Computed values

When InGa₂PBi₂ [I4̄m2, #119] is calculated with PBEsol (remark: metallic, and in good metals electrons carry most of the heat; the lattice part leaves out scattering by electrons, so may be too high), the lowest zone-centre optic mode frequency (negative when imaginary) is 18.23 cm^-1 and the κ_ph(300 K) perpendicular to the c axis is 1.747 W/mK.
When HgAsOSe [C2] is calculated with r2SCAN (remark: doubtful: it relaxed to a cell whose proportions differ from the given one's by over 8%), the lowest zone-centre optic mode frequency (negative when imaginary) is 17.92 cm^-1, the ε_∞ (isotropic average) is 6.973 and the directionally averaged long-wavelength refractive index is 2.641.
When Mo6PtCu [Pm-3] is calculated with PBEsol, the lowest zone-centre optic mode frequency (negative when imaginary) is 115.2 cm^-1, the e-ph coupling constant is 0.502 and the mean free path of electrons at 300 K is 3.824 nm.
When LiInSnTe₃Se [P1, #1] is calculated with PET-OMAD-S (machine-learned potential), the lowest zone-centre optic mode frequency (negative when imaginary) is 40.81 cm^-1.
We ran Stillinger-Weber (force field) on ordered Hg₀.₇₅Cd₀.₂₅Se [R3m, #160] and found that its lowest zone-centre optic mode frequency (negative when imaginary) is 33.46 cm^-1.
We ran PBEsol on ordered Al₂CS₀.₅Se₀.₅ [I4̄, #82] (+5.4% [100]/[001] shear strain) and found that its lowest zone-centre optic mode frequency (negative when imaginary) is 156.8 cm^-1.
We ran r2SCAN on Au2HgSiTe4 [I-42m] and found that its lowest zone-centre optic mode frequency (negative when imaginary) is 10.73 cm^-1.
We ran MACE-MPA-0 (machine-learned potential) on Sr₂PtCu [R3m, #160] and found that its lowest zone-centre optic mode frequency (negative when imaginary) is 74.27 cm^-1.